First-principles data

Nb2Co5NiAl4 (space group I4/mmm)
functional: PET-OMat-S (machine-learned potential)
polycrystalline shear modulus in the Voigt-Reuss-Hill approximation: 88.11 GPa
Hill-averaged Young's modulus: 227.2 GPa
c11: 300.1 GPa
c12: 101.7 GPa
c13: 137.9 GPa
c33: 263.0 GPa

InAsO4 (space group C2221)
functional: r2SCAN
polycrystalline shear modulus in the Voigt-Reuss-Hill approximation: 10.78 GPa
Hill-averaged Young's modulus: 27.25 GPa
Poisson's ratio (Hill): 0.264
polycrystalline longitudinal sound velocity: 2.646 km/s
transverse sound velocity v_t of the polycrystalline aggregate: 1.498 km/s

Mn5Fe4Ni (space group P4/mmm)
functional: PET-OMat-S (machine-learned potential)
polycrystalline shear modulus in the Voigt-Reuss-Hill approximation: 74.20 GPa
Hill-averaged Young's modulus: 194.0 GPa
c11: 221.6 GPa
c12: 146.5 GPa
c13: 139.7 GPa
c33: 212.8 GPa

Zr4FeNi (space group I422)
functional: PET-OMat-S (machine-learned potential)
polycrystalline shear modulus in the Voigt-Reuss-Hill approximation: 21.36 GPa
Hill-averaged Young's modulus: 60.06 GPa
c11: 141.8 GPa
c12: 125.1 GPa
c13: 71.79 GPa
c33: 144.0 GPa

YCo2NiGa4 (space group R-3m)
functional: MACE-MPA-0 (machine-learned potential)
polycrystalline shear modulus in the Voigt-Reuss-Hill approximation: 52.95 GPa
Hill-averaged Young's modulus: 135.9 GPa
c11: 212.6 GPa
c12: 80.54 GPa
c13: 55.73 GPa
c33: 150.9 GPa

MnZnF4 (space group Pnc2)
functional: HSE06
remark: not the ground state
polycrystalline shear modulus in the Voigt-Reuss-Hill approximation: 30.17 GPa
Hill-averaged Young's modulus: 81.52 GPa
largest local spin magnetic moment μ_spin: 4.444 μ_B
energy difference ΔE with respect to the P-1 phase: -1.15 meV atom⁻¹
Poisson's ratio (Hill): 0.351
polycrystalline longitudinal sound velocity: 5.461 km/s

RuWO4 (space group I41md)
functional: SevenNet-0 (machine-learned potential)
polycrystalline shear modulus in the Voigt-Reuss-Hill approximation: 58.42 GPa
Hill-averaged Young's modulus: 161.7 GPa
c11: 411.0 GPa
c12: 76.95 GPa
c13: 205.7 GPa
c33: 292.9 GPa

MgAs2 (space group Cmce)
functional: PBEsol
polycrystalline shear modulus in the Voigt-Reuss-Hill approximation: 31.36 GPa
Hill-averaged Young's modulus: 79.40 GPa
Poisson's ratio (Hill): 0.266
polycrystalline longitudinal sound velocity: 4.668 km/s
transverse sound velocity v_t of the polycrystalline aggregate: 2.635 km/s
Debye temperature from elastic wave velocities: 314.6 K

Gd3Al5O12 garnet, on the lattice of Gd3Ga5O12
functional: r2SCAN
polycrystalline shear modulus in the Voigt-Reuss-Hill approximation: 95.99 GPa
Hill-averaged Young's modulus: 233.4 GPa
c11: 256.9 GPa
c12: 77.03 GPa
c44: 100.3 GPa
largest local spin magnetic moment μ_spin: 6.941 μ_B

V2Cu (space group Fmmm)
functional: MACE-MPA-0 (machine-learned potential)
polycrystalline shear modulus in the Voigt-Reuss-Hill approximation: 62.83 GPa
Hill-averaged Young's modulus: 165.1 GPa
Poisson's ratio (Hill): 0.314
polycrystalline longitudinal sound velocity: 5.696 km/s
transverse sound velocity v_t of the polycrystalline aggregate: 2.966 km/s
Debye temperature from elastic wave velocities: 422.2 K

KB2SbO6 (space group R-3)
functional: r2SCAN
polycrystalline shear modulus in the Voigt-Reuss-Hill approximation: 39.55 GPa
Hill-averaged Young's modulus: 99.01 GPa
c11: 205.1 GPa
c12: 36.77 GPa
c13: 39.59 GPa

LiTaO3 (space group R-3c)
functional: SevenNet-l3i5 (machine-learned potential)
polycrystalline shear modulus in the Voigt-Reuss-Hill approximation: 89.50 GPa
Hill-averaged Young's modulus: 224.4 GPa
c11: 274.5 GPa
c12: 76.92 GPa
c13: 104.3 GPa
c33: 247.7 GPa
measured: LiTaO3 (R3c): Young's modulus = 200 GPa (approximate value); LiTaO3 (trigonal, R3c): shear modulus = 92.02 GPa (298 K, Hill average of single-crystal elastic constants)

WO3 (space group R-3c)
functional: r2SCAN
polycrystalline shear modulus in the Voigt-Reuss-Hill approximation: 70.78 GPa
Hill-averaged Young's modulus: 146.2 GPa
c11: 154.2 GPa
c12: -67.48 GPa
c13: 34.95 GPa
c33: 238.0 GPa

Rb3CsAg2Bi2 (space group Pm)
functional: r2SCAN
polycrystalline shear modulus in the Voigt-Reuss-Hill approximation: 6.07 GPa
Hill-averaged Young's modulus: 16.07 GPa
Poisson's ratio (Hill): 0.324
polycrystalline longitudinal sound velocity: 2.120 km/s
transverse sound velocity v_t of the polycrystalline aggregate: 1.083 km/s

Pd8Ga2Bi (space group C2/m)
functional: SevenNet-0 (machine-learned potential)
polycrystalline shear modulus in the Voigt-Reuss-Hill approximation: 25.46 GPa
Hill-averaged Young's modulus: 71.34 GPa
Poisson's ratio (Hill): 0.401
polycrystalline longitudinal sound velocity: 3.721 km/s
transverse sound velocity v_t of the polycrystalline aggregate: 1.513 km/s
Debye temperature from elastic wave velocities: 201.2 K

MnSnF6 (space group P-1)
functional: MACE-MPA-0 (machine-learned potential)
polycrystalline shear modulus in the Voigt-Reuss-Hill approximation: 21.60 GPa
Hill-averaged Young's modulus: 51.20 GPa
Poisson's ratio (Hill): 0.185
polycrystalline longitudinal sound velocity: 3.946 km/s
transverse sound velocity v_t of the polycrystalline aggregate: 2.453 km/s
Debye temperature from elastic wave velocities: 315.4 K

BaSrScFeO6 (space group F-43m)
functional: MACE-MPA-0 (machine-learned potential)
polycrystalline shear modulus in the Voigt-Reuss-Hill approximation: 62.25 GPa
Hill-averaged Young's modulus: 158.7 GPa
c11: 194.0 GPa
c12: 78.69 GPa
c44: 65.51 GPa
Poisson's ratio (Hill): 0.274

La2Cu6Ga (space group P-3m1)
functional: PET-MAD-S 1.6 (machine-learned potential)
polycrystalline shear modulus in the Voigt-Reuss-Hill approximation: 16.81 GPa
Hill-averaged Young's modulus: 46.98 GPa
c11: 86.58 GPa
c12: 65.13 GPa
c13: 67.74 GPa
c33: 122.8 GPa

MgZn4S3Te2 (space group R3m)
functional: PET-OMat-S (machine-learned potential)
polycrystalline shear modulus in the Voigt-Reuss-Hill approximation: 20.47 GPa
Hill-averaged Young's modulus: 54.10 GPa
c11: 81.03 GPa
c12: 34.96 GPa
c13: 29.67 GPa
c33: 106.2 GPa

Li2MgY3S6 (space group C2/m)
functional: PET-OMat-S (machine-learned potential)
polycrystalline shear modulus in the Voigt-Reuss-Hill approximation: 36.63 GPa
Hill-averaged Young's modulus: 91.52 GPa
Poisson's ratio (Hill): 0.249
polycrystalline longitudinal sound velocity: 5.631 km/s
transverse sound velocity v_t of the polycrystalline aggregate: 3.255 km/s
Debye temperature from elastic wave velocities: 397.0 K

CoBi2O6 (space group P-31m)
functional: PBEsol
remark: doubtful
polycrystalline shear modulus in the Voigt-Reuss-Hill approximation: 58.26 GPa
Hill-averaged Young's modulus: 152.0 GPa
c11: 227.2 GPa
c12: 125.0 GPa
c13: 90.53 GPa
c33: 147.3 GPa

CoPt5 (space group C2/m)
functional: PET-OMat-S (machine-learned potential)
polycrystalline shear modulus in the Voigt-Reuss-Hill approximation: 71.86 GPa
Hill-averaged Young's modulus: 194.6 GPa
Poisson's ratio (Hill): 0.354
polycrystalline longitudinal sound velocity: 4.078 km/s
transverse sound velocity v_t of the polycrystalline aggregate: 1.940 km/s
Debye temperature from elastic wave velocities: 263.5 K

MgScAlHfO6 (space group R3)
functional: MACE-MPA-0 (machine-learned potential)
polycrystalline shear modulus in the Voigt-Reuss-Hill approximation: 85.66 GPa
Hill-averaged Young's modulus: 219.4 GPa
c11: 315.6 GPa
c12: 130.4 GPa
c13: 92.47 GPa
c33: 255.9 GPa

BiAlO3 (space group P21/m)
functional: PBEsol
polycrystalline shear modulus in the Voigt-Reuss-Hill approximation: 43.58 GPa
Hill-averaged Young's modulus: 109.0 GPa
Poisson's ratio (Hill): 0.250
polycrystalline longitudinal sound velocity: 4.250 km/s
transverse sound velocity v_t of the polycrystalline aggregate: 2.453 km/s

BeHg3S2Se2 (space group R3m)
functional: PET-OMAD-S (machine-learned potential)
polycrystalline shear modulus in the Voigt-Reuss-Hill approximation: 13.31 GPa
Hill-averaged Young's modulus: 37.02 GPa
c11: 65.24 GPa
c12: 45.77 GPa
c13: 45.66 GPa
c33: 122.0 GPa

Hf2RuNiBi2 (space group I-42d)
functional: SevenNet-0 (machine-learned potential)
polycrystalline shear modulus in the Voigt-Reuss-Hill approximation: 23.33 GPa
Hill-averaged Young's modulus: 65.91 GPa
c11: 171.9 GPa
c12: 104.7 GPa
c13: 101.6 GPa
c33: 168.0 GPa

CuTa4W5 (space group P4/mmm)
functional: EAM (force field)
polycrystalline shear modulus in the Voigt-Reuss-Hill approximation: 100.5 GPa
Hill-averaged Young's modulus: 264.4 GPa
c11: 354.3 GPa
c12: 185.9 GPa
c13: 184.2 GPa
c33: 327.2 GPa

InAlAsSb (space group Pmc21)
functional: PET-OMAD-S (machine-learned potential)
polycrystalline shear modulus in the Voigt-Reuss-Hill approximation: 25.53 GPa
Hill-averaged Young's modulus: 65.83 GPa
Poisson's ratio (Hill): 0.289
Vickers hardness (empirical model): 3.855 GPa
polycrystalline longitudinal sound velocity: 4.170 km/s
transverse sound velocity v_t of the polycrystalline aggregate: 2.270 km/s

Fe7Pt (space group I4/mmm)
functional: EAM (force field)
polycrystalline shear modulus in the Voigt-Reuss-Hill approximation: 88.55 GPa
Hill-averaged Young's modulus: 232.1 GPa
c11: 354.0 GPa
c12: 94.25 GPa
c13: 169.2 GPa
c33: 265.6 GPa

BaPt (space group P63/mmc)
functional: WC
polycrystalline shear modulus in the Voigt-Reuss-Hill approximation: 22.36 GPa
Hill-averaged Young's modulus: 60.37 GPa
c11: 91.33 GPa
c12: 49.19 GPa
c13: 48.47 GPa
c33: 138.2 GPa

Ba2SrTi3O9 (space group Amm2)
functional: rigid-ion Morse (force field)
remark: doubtful
polycrystalline shear modulus in the Voigt-Reuss-Hill approximation: 89.35 GPa
Hill-averaged Young's modulus: 227.0 GPa
Poisson's ratio (Hill): 0.270
polycrystalline longitudinal sound velocity: 7.041 km/s
transverse sound velocity v_t of the polycrystalline aggregate: 3.952 km/s
Debye temperature from elastic wave velocities: 563.1 K

Ti3Ru4Ir2Al3 (space group P-3m1)
functional: MACE-MPA-0 (machine-learned potential)
polycrystalline shear modulus in the Voigt-Reuss-Hill approximation: 116.8 GPa
Hill-averaged Young's modulus: 301.2 GPa
c11: 389.1 GPa
c12: 162.1 GPa
c13: 162.8 GPa
c33: 392.6 GPa